First-principles data

crystal & system & theory & ⁷⁵As nuclear quadrupole coupling constant [MHz] & Voronoi atomic spin population ρ [electrons] \\
\hline
GaAs & Ir interstitial, charge +2, spin 1/2, about Cs symmetry, nucleus: As with 4 Ga at 2.45 to 2.46 Å, 6.19 Å from the atom with the most spin, mean of 2 alike & DD-PBE0 on HSE06 geometries & 9.43 & 0.020 \\